DFT results

Q: What does AM05 give for half-Heusler ThNiSn (remark: without LO-TO splitting)?
A: The maximum zone-center phonon frequency (no LO-TO splitting) is 156 cm^-1.

Task: estimate the PBEsol result for NbSi₃C₂Ge₂ (space group P3m1, trigonal) (remark: doubtful: it includes the strain energy of another functional's geometry).
Answer: formation energy per atom 0.2 eV atom⁻¹